{"formula": "monoclinic N", "sg": "#15", "case": "+1% axial strain in the [001] direction", "xc": "rev-vdW-DF2", "remark": "doubtful", "length of lattice vector a [angstrom]": 6.294, "unit-cell parameter b [angstrom]": 4.053}
{"formula": "tetragonal PbCs2Cl4Br2", "sg": "#139", "case": "in the Cs2GeCl4Br2 lattice", "xc": "HSE06 hybrid DFT", "min. optical phonon freq. at Γ (imag. as negative) [cm-1]": 31.17}